According to r2SCAN+D3(BJ), Hf$_3$Ge$_3$S$_2$Se$_{10}$ in Cm, no. 8 has a mean bond length between the Ge site and its 6 nearest neighbours of 2.657 Å.
According to DFT (r2SCAN), Ge4Sn2Te3Se3 in C2/m has a mean bond length between the Ge site and its 6 nearest neighbours of 2.995 Å.
At the DFT (r2SCAN) level, MgGeZnSe3 in P3m1 (on the lattice of MgSnZnSe3) shows a mean bond length between the Ge site and its 6 nearest neighbours of 2.873 Å.
According to DFT (PBEsol), Ge4S3Te in C2/c has a mean bond length between the Ge site and its 6 nearest neighbours of 2.780 Å.
At the DFT (PBEsol) level, Ge2Se3 in C2/c shows a mean bond length between the Ge site and its 6 nearest neighbours of 2.846 Å.
According to r2SCAN+D3(BJ), ordered GeS$_{1.5}$Se$_{0.5}$ in Pm, no. 6 has a mean bond length between the Ge site and its 6 nearest neighbours of 2.440 Å.
At the DFT (r2SCAN) level, Ge$_2$Sb$_2$Te$_3$S$_2$ in Cm, no. 8 shows a mean bond length between the Ge site and its 6 nearest neighbours of 2.965 Å.
According to DFT (PBEsol), Ge$_8$Cd$_2$SeS$_5$Te$_4$ in Cm, no. 8 has a mean bond length between the Ge site and its 6 nearest neighbours of 2.847 Å.